## ThNa2F6 (space group P321, No. 150), (01-11)-oriented surface, outermost layer half a plane of F, subsurface F and F, from the bulk band edges
r²SCAN results
ionization energy: 9.6 eV

## Mn3K2S4 (space group P2/c, No. 13), (001)-oriented surface, outermost layer half a plane of KMn, subsurface S
r²SCAN results
depth of empty surface states below the conduction band minimum: 0.56 eV
isotropic surface stress f (tensile positive): 0.8 N/m

## Au2CaGeSe4 (space group I222, No. 23)
HSE results
calculated 1L band gap: 2.98 eV

## Zr3C2O (space group C2/m, No. 12), (131)-oriented surface, outermost layer Zr3C2O, subsurface Zr3C2O
r²SCAN results
surface formation energy: 1.7 J m-2